Calculated properties

gaseous PH(NEt2)2⁺, doublet, cation of: bis(diethylamino)phosphine; ωB97X-D3(BJ); Hirshfeld charge on the P atom 0.38 e; Hirshfeld charge on the lone H on the central P 0.04 e; least positive Hirshfeld charge on one diethylamido ligand 0.20 e; most positive Hirshfeld charge on one diethylamido ligand 0.38 e; Hirshfeld spin population on the P atom 0.42; Hirshfeld spin population on the lone H on the central P 0.06
monoclinic HfO$_{2}$ in No. 14, tungsten–vacancy defect pair ($\mathrm{W_{Hf}}$–$\mathrm{V_{Hf}}$), net spin moment: 0 μB for charge 0, 1 μB for charge -1; DD-r2SCAN (remark: one charge is never the lowest (negative U); the carrier changes its orbital on the way; one vibration describes it poorly; the host also self-traps holes; from an extrapolated curve; such barriers missed their lab check, and real ones can be far lower); Marcus capture barrier (hole capture at charge -1) 0.17 eV
Sn substituting for Al at the Σ3 (112)[1-10] symmetric tilt grain boundary in CsCl-type IrAl, one solute atom per 0.88 nm²; DFT-PBEsol (remark: not checked against measurements); segregation energy from a substitutional site in bulk IrAl (negative if bound) (most stable site) -0.95 eV
water-induced Si–C bond rupture in a low-κ organosilicate modeled as a SiF$_{3}$-CH$_{3}$ cluster in aqueous solution, 1 further explicit water, in pure water, an alternative to the lowest path found, associative path; DLPNO-CCSD(T)/CBS//B3LYP-D4 plus ωB97M-V/SMD solvation (remark: this method missed its lab check; a structure keeps a stray imaginary mode); Gibbs energy barrier at 25 °C (largest rise from the reactants or any minimum reached first) 178.8 kJ/mol
amorphous In-Ga oxide (In:Ga = 1:5), O atom (bonded to 1 In and 2 Ga; 2.63 Å from the defect) at interstitial H (charge -1; as H on metal; nearest metals Ga at 1.6 Å, In at 2.3 Å, Ga at 3.0 Å, In at 3.1 Å and Ga at 3.2 Å); DFT-r2SCAN (remark: not checked against measurements; a learned potential made the glass; usually not the lowest form at this charge; without the cell's charged background, about 0.2 eV higher per unit of positive charge; with the core hole its sign may differ); initial-state O 1s binding-energy shift (relative to its element's mean in the defect-free film) 0.09 eV; initial-state O 1s binding-energy shift (relative to the same atom without the defect) 0.07 eV
a-Ga-Zn-O (cation ratio Ga:Zn = 2:1), O atom (bonded to 1 Ga and 3 Zn; 3.50 Å from the defect) at interstitial H (charge -1; as a hydroxyl; nearest metals Ga at 2.4 Å, Ga at 2.6 Å, Ga at 2.8 Å, Ga at 2.9 Å and Ga at 3.1 Å); DFT-r2SCAN (remark: not checked against measurements; a learned potential made the glass; metals trap two of the electrons; without the cell's charged background, about 0.2 eV higher per unit of positive charge; with the core hole its sign may differ); initial-state O 1s binding-energy shift (relative to its element's mean in the defect-free film) 0.39 eV; initial-state O 1s binding-energy shift (relative to the same atom without the defect) 0.08 eV
zinc-blende CdTe in No. 216, lead replacing cadmium ($\mathrm{Pb_{Cd}}$), net spin moment: 1 μB for charge +1, 0 μB for charge 0; HISS + one-dimensional multiphonon theory with HSE06 coupling (remark: other routes probably dominate; depends on where the coupling is taken; such values missed their lab check badly, and real capture can be far faster); direct multiphonon capture cross-section at 300 K (hole capture at charge 0) 4e-20 cm²
Pb2ZrTiO6 in R3m, Rh on Ti's site; DD-RSH-CAM (remark: less sure for a partly filled d or f shell; the carriers may be the host's own; a charge may not be stable); transition level above valence band (-1/-2) 3.31 eV; transition level below conduction band (-1/-2) 1.10 eV; transition level above valence band (-2/-3) 3.97 eV; transition level below conduction band (-2/-3) 0.45 eV
amorphous Si$_{3}$N$_{4}$ surface terminated with 4.3 NH$_{2}$ and 4.3 NH per nm², etch step (*N)2(*NH)Si(NH2) + HF(g) + HF(g) → (*N)2SiF(NH2)···*NH2 + HF(g) (HF adding across the Si-N back bond (to *NH), with a second HF as the proton's relay), the Si initially bonded to N (1.71, 1.71, 1.81, 1.85 Å), simulation cell of 1.16 nm²; HSE06-D3(BJ)//r2SCAN+rVV10 (remark: r2SCAN+rVV10 missed its lab check on barriers; a higher saddle may lie on the way; a proton is already shared or passed in the adsorbed state; its edge-sharing tetrahedra may be unusually reactive; one patch of a glass that a learned potential made; one site of one small amorphous model; other bonds change too; the saddle covers only a later part of the step; the surface is metastable, as it has a lower form); activation barrier (from the adsorbed state) 1.22 eV
Al adatom, S side, on free-standing monolayer Janus 2H-WSSe; DFT-HSE06 (remark: a carrier spreads over the cell; such sites, shapes and spins missed their lab check); net spin moment (charge 0) 1 μB; distance from the Al atom to its nearest neighbour, S (charge 0) 2.63 Å; height of the Al atom above the sheet's outer atomic plane (charge 0) 1.81 Å; Bader charge of the Al atom (charge 0) 0.94 e
Al on Si's site near the interface of SiO2 on Si(001) (model 3), 1.6 Å into the amorphous SiO2 from interface 2, at a site bonded to 4 O, Fermi level at the VBM of Si, against fcc Al and Si; DFT-r2SCAN (remark: one site in one model; not checked against measurements); formation energy (charge -1) -0.10 eV
gaseous c-C4H6F2, name: 1,1-difluorocyclobutane; binary-encounter-Bethe (BEB) theory on G0W0 levels//ωB97X-D3(BJ) (remark: this method missed its lab check); peak total electron-impact ionization cross section 11.7 Å²
Ge$_{4}$Se$_{3}$S in No. 2, nitrogen in an interstitial position ($\mathrm{N_{i}}$), ordered alloy; r2SCAN+rVV10 with HSE06 band edges (remark: a lower state may be missing; a charge may not be stable); transition level above valence band (-1/-3) 1.20 eV; transition level below conduction band (-1/-3) 0.26 eV
amorphous phase of In-Ga-Zn-O with 5:1:3 cation stoichiometry, In atom (bonded to 5 O; to 6 O without the defect; 1.39 Å from the defect) at an O vacancy (charge +2; the missing O was bonded to 2 In and 1 Ga; nearest metals In at 1.4 Å, In at 2.5 Å, Zn at 2.9 Å, Ga at 3.0 Å and Zn at 3.3 Å); DFT-r2SCAN (remark: not checked against measurements; a learned potential made the glass; includes a lasting rearrangement of the glass; without the cell's charged background, about 0.2 eV higher per unit of positive charge; with the core hole its sign may differ); initial-state In 1s binding-energy shift (relative to its element's mean in the defect-free film) -0.14 eV; initial-state In 1s binding-energy shift (relative to the same atom without the defect) -0.06 eV
F⁻-induced Si–O bond scission in Si(CH$_{3}$)(OH)$_{2}$–OSiH$_{3}$ (low-k SiCOH cluster model) in aqueous solution, extra explicit waters: 6, etchant: 1 M, mechanism: associative; r2SCAN-D4/SMD//B3LYP-D4 (remark: this method missed its lab check); Gibbs energy of the reactant complex relative to the separated reactants (25 °C) -6.4 kJ/mol; Gibbs energy of the first transition state relative to the separated reactants (Si-F forms, 25 °C) 35.9 kJ/mol; Gibbs energy of the intermediate relative to the separated reactants (adduct, 25 °C) 32.0 kJ/mol; Gibbs energy of the second transition state relative to the separated reactants (Si-O breaks, 25 °C) 52.5 kJ/mol; Gibbs energy of the product complex relative to the separated reactants (25 °C) 8.5 kJ/mol
H interstitial near the amorphous SiO$_{2}$/monolayer MoS$_{2}$ interface, 0.4 Å into the monolayer MoS2 from interface 1, bonded to 1 O at charge +1, bonded to 1 H at charge -1, Fermi level at the VBM of monolayer MoS2, against H2 molecules; HSE06+D3(BJ) (remark: one site in one model; not checked against measurements); formation energy (charge 0) 1.51 eV